Compound & Space group & Functional & Formation enthalpy [eV per atom] \\
\hline
KY(TeO₃)₂ & Pnma & SCAN & -2.07 \\